First-principles data

## Si (001) (2×1 phase, H-capped elsewhere), band of the antisymmetric Si-H stretch of SiH3 bonded to Ge (2 modes per cell) at the reacting site after the step Si2H6(g) → SiH3* + SiH3* (at the two atoms of one dimer (bare Si and bare Ge)), 2.4 nm² surface cell
rev-vdW-DF2 results
remark: the product may have lower forms
average length of the stretching bonds: 1.496 Å

## OH-terminated α-cristobalite SiO2(101) with 4.9 single Si-OH groups per nm², band of the symmetric C-H stretch of CH3 bonded to N (4 modes per cell) at the reacting site after the step O-H* + HfCp(NMe2)3 → O-Hf(C5H5)(NMe2)2* + HNMe2, 1.6 nm² surface cell
r2SCAN+rVV10 results
remark: the product may have lower forms
average length of the stretching bonds: 1.100 Å
longitudinal interatomic force constant (Cartesian IFC) of the bond: 27.8 eV/Å²